First-principles data

| compound | space group | system | functional | remark | result |
|---|---|---|---|---|---|
| CaAu6Ge2 | P4/mmm | neutral Ca interstitial, 36-atom cell, from the pure elements | r²SCAN | - | formation enthalpy -0.14 eV |
| tetragonal ScBiTe (scandium bismuth telluride) | No. 129 | - | PBEsol | - | average volume per atom 26.4 A^3/atom |
| tetragonal PuMn$_2$Si$_2$ (plutonium manganese silicide) | No. 139 | (100) surface plane, 3.8 Å film | PBEsol | doubtful | magnetic moment 0.26 Bohr magnetons per atom |
| Hf2ZrNi4Si4 | C2/m | neutral Si interstitial, 33-atom cell, from the pure elements | SevenNet-0 (machine-learned potential) | - | formation enthalpy 1.42 eV |
| PtTa2S4Se2 | - | Br substituting for Se in a sheet, 1 in 10 | r²SCAN | doubtful | vacuum work function 5.24 eV |
| monoclinic Y$_3$BiTe$_2$ (yttrium bismuth telluride) | No. 12 | (010) surface plane, 13.0 Å film | MS-B86bl | doubtful: it includes the strain energy of another functional's geometry | E$_{surf}$ 0.62 J m⁻² |
| monoclinic intermetallic Mg$_5$Rh$_6$Cu | No. 12 | Pd substituting for Rh (next to 2 Cu, 6 Mg and 6 Rh), 1 in 12 | HSE06 | - | electronic DOS in a window of about ±0.4 eV centered on the Fermi energy 0.450 states/eV per atom |
| monoclinic Zr$_6$Cu$_2$PN | No. 12 | - | HSE06 | - | electronic DOS in a window of about ±0.4 eV centered on the Fermi energy 0.511 states/eV per atom; excess enthalpy over a mechanical mixture of Cmcm Zr$_3$CuN and Cmcm Zr$_3$CuP 12.21 meV per atom |
| orthorhombic Al$_4$CO$_4$ | No. 36 | Pt substituting for Al (site 1 of 3), 1 in 24 | GW (G₀W₀@HSE06) | doubtful | computed largest gap near E$_F$ 2.860 eV |
| C14 Laves phase KAg$_2$ | - | Hf substituting for K, 1 in 12 | WC | - | electronic DOS in a window of about ±0.4 eV centered on the Fermi energy 0.379 states/eV per atom |
| TiIrSi | Pnma | Cr substituting for Ti, 1 in 8 | HSE06 | doubtful: the cell isn't fully relaxed | electronic DOS in a window of about ±0.4 eV centered on the Fermi energy 0.292 states/eV per atom; spin polarisation of the electronic states near the Fermi level -24.02 %; net spin magnetization integrated over the cell 1.689 μB; maximum local spin moment 3.420 μB |
| rhombohedral intermetallic Mg$_4$RhPd$_2$Ag | No. 166 | neutral Ag-on-Pd antisite, 32-atom cell | r²SCAN | - | average nearest-neighbor outward relaxation at the defect site 0.022 Å; largest atomic shift in the host crystal 0.064 Å |